r2SCAN+rVV10 run on amorphous Zn0.48Ge0.24W0.2In0.08Ox (remark: a learned potential made the glass) finished: mass density (ρ) = 5.679 g/cm³, Young's modulus of elasticity = 67.8 GPa, average cation CN = 4.54, average bond length = 1.919 Å, formation energy per atom (E_form) = -1.85 eV atom⁻¹